Simulation summary

## monoclinic MoReS6Ti (Cm)
OFR2 results
density of states within about 0.2 eV of the Fermi energy: 0.184 states/eV per atom

## V5Si (Cmmm)
r2SCAN+D3(BJ) results
density of states within about 0.2 eV of the Fermi energy: 0.828 states/eV per atom

## cubic BNi2 (Fm-3m)
DFT-HSE06 results
density of states within about 0.2 eV of the Fermi energy: 0.232 states/eV per atom
mean Fermi speed: 7.975 10⁵ m/s

## Pd8SbP2 (C2/m), (100) surface, 10.6 Å film
r2SCAN+SOC results
remark: doubtful
density of states within about 0.2 eV of the Fermi energy: 0.371 states/eV per atom